Calculated properties

With DFT-HSE06, we obtain for the (100) surface of Sc2Te3 (Fddd) (4.1 Å film) an ionization energy of 5.53 eV. Calculations on a sheet of W2S3Te (C2/m) (3 layers) with rVV10 (remark: doubtful) yield an ionization energy of 5.36 eV.